Calculated properties

We ran DFT (PBE) on Ba7Cr2Al2Ge9 (space group Fmm2) and found that its unit-cell parameter a is 10.36 angstrom, its unit cell dimension b is 26.26 angstrom and its cell length c is 8.671 angstrom.